At the HSE06 + SOC level, CB electrons in silver oxide Ag2O3 (space group Fdd2) shows a 300 K Seebeck coefficient when doped to 1e+18 carriers per cubic centimeter of -573 μV/K, a 300 K Seebeck coefficient when doped to 1e+19 carriers per cubic centimeter of -377 μV/K, a 300 K Seebeck coefficient when doped to 1e+20 carriers per cubic centimeter of -195 μV/K and a 300 K Seebeck coefficient when doped to 1e+21 carriers per cubic centimeter of -56 μV/K. At the HSE06 + SOC level, CB electrons in PbFCl-type BiOBr shows a 300 K Seebeck coefficient when doped to 1e+18 carriers per cubic centimeter of -418 μV/K, a 300 K Seebeck coefficient when doped to 1e+19 carriers per cubic centimeter of -225 μV/K, a 300 K Seebeck coefficient when doped to 1e+20 carriers per cubic centimeter of -81 μV/K and a 300 K Seebeck coefficient when doped to 1e+21 carriers per cubic centimeter of -17 μV/K. At the HSE06 + SOC level, CB electrons in CIPS (CuInP2S6) (space group Cc) shows a 300 K Seebeck coefficient when doped to 1e+18 carriers per cubic centimeter of -369 μV/K, a 300 K Seebeck coefficient when doped to 1e+19 carriers per cubic centimeter of -182 μV/K, a 300 K Seebeck coefficient when doped to 1e+20 carriers per cubic centimeter of -56 μV/K and a 300 K Seebeck coefficient when doped to 1e+21 carriers per cubic centimeter of -34 μV/K. At the HSE06 + SOC level, electrons in orthorhombic PdS2 (space group Pbca) shows a 300 K Seebeck coefficient when doped to 1e+18 carriers per cubic centimeter of -554 μV/K, a 300 K Seebeck coefficient when doped to 1e+19 carriers per cubic centimeter of -358 μV/K, a 300 K Seebeck coefficient when doped to 1e+20 carriers per cubic centimeter of -173 μV/K and a 300 K Seebeck coefficient when doped to 1e+21 carriers per cubic centimeter of -66 μV/K. At the HSE06 + SOC level, holes in ZnTaO3 (space group P-1) shows a 300 K Seebeck coefficient when doped to 1e+18 carriers per cubic centimeter of 602 μV/K, a 300 K Seebeck coefficient when doped to 1e+19 carriers per cubic centimeter of 404 μV/K, a 300 K Seebeck coefficient when doped to 1e+20 carriers per cubic centimeter of 210 μV/K and a 300 K Seebeck coefficient when doped to 1e+21 carriers per cubic centimeter of 69 μV/K. At the r²SCAN + SOC level, CB electrons in kermesite (Sb2OS2) (space group P-1) shows a 300 K Seebeck coefficient when doped to 1e+18 carriers per cubic centimeter of -528 μV/K, a 300 K Seebeck coefficient when doped to 1e+19 carriers per cubic centimeter of -332 μV/K, a 300 K Seebeck coefficient when doped to 1e+20 carriers per cubic centimeter of -146 μV/K and a 300 K Seebeck coefficient when doped to 1e+21 carriers per cubic centimeter of -13 μV/K. At the HSE06 level, CB electrons in rubidium thulium sulfide RbTmS2 (space group R-3m) shows a 300 K Seebeck coefficient when doped to 1e+18 carriers per cubic centimeter of -524 μV/K, a 300 K Seebeck coefficient when doped to 1e+19 carriers per cubic centimeter of -327 μV/K, a 300 K Seebeck coefficient when doped to 1e+20 carriers per cubic centimeter of -147 μV/K and a 300 K Seebeck coefficient when doped to 1e+21 carriers per cubic centimeter of -39 μV/K. According to HSE06 + SOC, holes in barium calcium vanadium oxide BaCa6V4O17 (space group R-3m) (remark: The holes are so heavy that they may hop rather than move in bands, which the calculation assumes) has a 300 K Seebeck coefficient when doped to 1e+18 carriers per cubic centimeter of 767 μV/K, a 300 K Seebeck coefficient when doped to 1e+19 carriers per cubic centimeter of 569 μV/K, a 300 K Seebeck coefficient when doped to 1e+20 carriers per cubic centimeter of 370 μV/K and a 300 K Seebeck coefficient when doped to 1e+21 carriers per cubic centimeter of 164 μV/K.